Simulation summary

Ga2AlInAs2Sb2 [C2/m] by DFT-r2SCAN -> computed band gap 0.0 eV
HgBa₂S₃ [Pnma, #62], P_S center (site 3 of 3), 8.33% P-doped by DFT-r2SCAN (remark: doubtful) -> computed maximum gap around the Fermi energy 0.888 eV
Y₆Si₂SbTe₃ [P1̄, #2], neutral Sb_Te center (site 1 of 2), 36-atom supercell by MVS -> density of states N(E) averaged over approximately E_F ± 0.4 eV 0.168 states/eV per atom
La₆CaTe₈ [I4/mmm, #139], neutral V_La center, 30-atom supercell by DFT-r2SCAN -> mean radial displacement of the defect's first coordination shell (positive outward) -0.019 angstrom, displacement d_max of the most displaced host atom 0.064 angstrom
Cs3Ag2Cl3Br2 [I4/mmm] by DFT-PBEsol -> average electron effective mass 0.31 m_e
Ti2Ru [Cmcm], (010) surface, 13.2 Å film by DFT-HSE06 (remark: doubtful: it includes the strain energy of another functional's geometry) -> E_surf 2.7 J/m^2
Ta3Mo5 [I4/mmm], (100) surface, 4.5 Å film by SevenNet-0 (machine-learned potential) -> E_surf 2.4 J/m^2
Li2O [P42/mnm], P substituting for O, 1 in 8 by MACE-MPA-0 (machine-learned potential) -> substitution energy E_sub 5.8 eV
In₂RhIr(110) surface [Fm3̄m, #225], 9.1 Å slab by DFT-r2SCAN (remark: doubtful) -> density of states N(E) averaged over approximately E_F ± 0.2 eV 0.495 states/eV per atom
IrCuS₂ [P2/m, #10] by DFT-HSE06 -> computed direct band gap 1.340 eV
InScS₃, neutral V_Sc center in a sheet, 20-atom supercell by TASK -> total spin moment m_s of the cell 1 Bohr magnetons
V₂Nb₃HfN₆ [P3m1, #156], Zr_Hf center, sublattice concentration 1/4 by DFT-r2SCAN -> lattice parameter a 2.938 angstrom, c 16.28 angstrom, average bond length at the dopant site (6 nearest neighbors) 2.245 angstrom, change in cell volume per atom 0.128 %
Ga₂InSc₃N₆ [Amm2, #38], neutral In_Sc center (site 3 of 3), 24 atoms per supercell, pure elements as reference by DFT-r2SCAN -> E_form 4.5 eV
ordered Mg₀.₅Cd₀.₅S₀.₅Se₀.₅(100) surface [Pmn2₁, #31], 8.3 Å slab by DFT-HSE06 -> electron affinity χ 3.5 eV
ordered Y₂Ru₃Si₀.₅Ge₄.₅ [P1, #1], dopants on mutually distant sites by DFT-r2SCAN -> minimum distance between the two silicon atoms 4.567 angstrom
ReRb₂Br₆ [Fm3̄m, #225] by r2SCAN+SOC (remark: not the ground state) -> largest local magnetic moment (spin contribution) 2.424 Bohr magnetons, magnitude of the largest atomic orbital magnetic moment 0.017 Bohr magnetons